Simulation summary

| crystal | symmetry | theory | density of states within about 0.2 eV of the Fermi energy [states/eV per atom] |
|---|---|---|---|
| HfTi2MoSi4 | Pmmm | LAK | 0.492 |